r²SCAN+rVV10 run on atomic Cl adsorbed on 4H-SiC(0001), with one H on each top Si atom, 1.02 adsorbates per nm² (remark: at best metastable, as a reacted form is lower in r2SCAN+rVV10; a bond of the surface opens) finished: net Bader charge on the adsorbate = -0.76 e, vacuum level shift on adsorption = 0.10 eV, magnitude of the adsorbate's Hirshfeld spin moment = 0.03 μB
r²SCAN + Kubo-Greenwood on PBEsol geometries run on Mo2N [I41/amd], random distribution of molybdenum vacancies, 5% of Mo sites, equivalent to 3.1 per 100 total lattice sites, no thermal vibrations, isotropic average (remark: not checked against measurements; the perfect host distorts too; even the perfect host changes shape in PBEsol, so it may not keep this structure) finished: residual resistivity = 93.1 μΩ cm, residual resistivity per defect concentration = 30 μΩ cm per % of sites
ωB97M-V//ωB97X-D3(BJ) run on the gas-phase ion-pair formation e⁻ + BMe2(AsH3) → BMe(AsH3)⁺ + CH3⁻ + e⁻ (remark: not checked against measurements; the neutral has a lower form) finished: thermochemical threshold energy at 0 K = 10.06 eV
RPBE on rescaled rev-vdW-DF2 geometries run on S_Si in MoSi2(112) (tetragonal phase, Si termination, depth 4.4 Å) (remark: the same calculation in rev-vdW-DF2 missed its lab check on pure metals) finished: substitution energy (S taken from gaseous H2S minus H2, Si returned to solid Si) = 1.44 eV